Computed values

O-vacancy defect in an a-In-Ga-O film composition of In:Ga = 1:2 (atomic), 180-atom supercell, sample 1, EF at the CBM, referenced to ½O2 / HSE06 (remark: a learned potential made the glass; not checked against measurements; a lower path may be missing) / sum of the lowest formation energy and the long-range migration barrier, charge +2 3.54 eV